Simulation summary

Task: estimate the ωB97M-V without VV10//ωB97X-D3(BJ) result for gaseous WCp(NO) (name: (cyclopentadienyl)(nitrosyl)tungsten) (remark: a ground state's spin is unsure; spin-contaminated).
Answer: magnitude of the dipole moment 5.08 D

Task: estimate the scalar-relativistic r2SCAN result for an isolated neutral Ge–Cd atom pair (μ < 0 if Cd is δ−, lowest-energy electronic solution found).
Answer: dipole moment at a separation of 1.4 Å 0.29 D, dipole moment at a separation of 1.5 Å 0.62 D, dipole moment at a separation of 1.6 Å 0.91 D, dipole moment at a separation of 1.8 Å 1.42 D, dipole moment at a separation of 2 Å 1.82 D and dipole moment at a separation of 2.2 Å 2.10 D

Q: What does scalar-relativistic r2SCAN give for an isolated pair of neutral As and Y atoms (lowest electronic state found, positive if the Y end is positive)?
A: The dipole moment at a separation of 0.7 Å is 3.36 D, the dipole moment at a separation of 0.8 Å is 3.58 D, the dipole moment at a separation of 0.9 Å is 3.64 D, the dipole moment at a separation of 1 Å is 3.58 D, the dipole moment at a separation of 1.1 Å is 3.46 D and the dipole moment at a separation of 1.2 Å is 1.12 D.

Task: estimate the PBE0-D3(BJ) result for gaseous Cu(dmae)2 (dmae: 2-dimethylaminoethoxo).
Answer: magnitude of the dipole moment 0.02 D, highest occupied molecular orbital (HOMO) energy -5.53 eV, calculated energy difference between the LUMO and the HOMO 4.60 eV, ZPE correction to the electronic energy 762.3 kJ/mol, standard-state entropy at 298 K 513 J/(mol K) and harmonic IR peak position of the most intense band 3008 cm⁻¹

Task: estimate the PBE0-D3(BJ) result for gaseous Mg(OMe)2.
Answer: magnitude of the dipole moment 0.00 D, highest occupied molecular orbital (HOMO) energy -7.08 eV, calculated energy difference between the LUMO and the HOMO 5.99 eV, ZPE correction to the electronic energy 215.9 kJ/mol, standard-state entropy at 298 K 360 J/(mol K) and harmonic IR peak position of the most intense band 1292 cm⁻¹

Q: What does ωB97X-D3(BJ) give for gaseous Nb(N(CH3)2)Br4?
A: The permanent electric dipole moment (μ) is 5.04 D.

Task: estimate the ωB97M-V without VV10//ωB97X-D3(BJ) result for gaseous GeH2(vinyl) (name: dihydrido(vinyl)germanium).
Answer: magnitude of the dipole moment 0.67 D

Q: What does ωB97M-V without VV10//ωB97X-D3(BJ) give for gaseous SiF (name: fluorosilylidyne radical)?
A: The magnitude of the dipole moment is 0.95 D.